According to HSE06, a substitutional Rh impurity at the In site (RhIn) in cubic ordered In0.75Al0.25As (space group P-43m, cubic) (an ordered alloy) has a nearest-neighbor Rh-As distance (charge state -1) of 2.46 Å and an off-centre displacement of the Rh atom at charge -1 of 0.00 Å.